formula, system, method, remark, mean ΔE_rxn from zero up to this coverage [eV]
"O/4H-SiC(11-20) at 29.8 O per nm², starting from the bare surface", "reaction H2O(g) → O(surface) + H2(g), 1.07 nm² slab cell", r2SCAN+rVV10, "this method missed its lab check on metals; a rebuilt layer, which a real surface needn't reach", -1.02